With SOGGA, we obtain for a Hf_Sc center (site 1 of 2) in orthorhombic Sc2TiO5 (space group #36) (1 in 12) (remark: doubtful: it includes the strain energy of another functional's geometry) a substitution energy of 0.52 eV.

With r2SCAN, we obtain for S substituting for P (next to 4 In) in In5GaP4As2 (space group P-4m2) (1 in 8) a substitution energy of 0.23 eV.

With PBEsol, we obtain for an As_N center (site 4 of 4) in monoclinic Mg2SnSiN4 (space group #4) (1 in 16) a substitution energy of 2.37 eV.

Calculations on a S_Te center (next to 3 As) in trigonal Sn2As2Te5 (space group #164) (1 in 20) with r2SCAN+rVV10 yield a substitution energy of -0.11 eV.